DFT results

1. Hf4IrAs (P4/mcc), (101) surface, 6.3 Å film: GGA-PBEsol (remark: doubtful: the differences between the cells may be largely numerical noise or rounding) work function 3.8 eV
2. o-SiP2 (Pnma): r2SCAN+rVV10 hole mass (harmonic mean over directions) 0.752 m_e